We ran HSE06 ΔSCF on r2SCAN+rVV10 geometries on a surface F atom (bonded to Al, and to Zn of the adsorbate; 0.1 Å below the adsorbate-free surface's top heavy atom; one of 3 alike) beside reacted ZnEt2 (split into C2H5Zn (on F) and C2H5 (on Al)) on (0001)-oriented AlN with three-quarters of a monolayer of fluorine atoms, referenced to the topmost aluminum layer (adsorbate coverage of 1.00 per nm²) (remark: its lab check passed, but had no case like this; the slab has an unscreened polarization field; the slab's own field lowers the top's lines by roughly 0.55 eV against the substrate's; other products may be lower) and found that its BE(F 1s) relative to E_vac of the surface prior to adsorption (single-line experimental calibration) is 691.37 eV.
We ran PBEsol ΔSCF on r2SCAN+rVV10 geometries on an F atom (bonded to 2 Hf of the surface) of reacted HF (split into F (on Hf) and H (on N)) on aminated m-HfO2(001) with 3.8 bridging NH2/nm² and 3.8 bridging OH/nm² (adsorbate coverage of 0.95 per nm²) (remark: its lab check passed, but had no case like this; the surface is metastable, as it has a lower form; other products may be lower) and found that its BE(F 1s) relative to E_vac of the surface prior to adsorption (single-line experimental calibration) is 689.29 eV.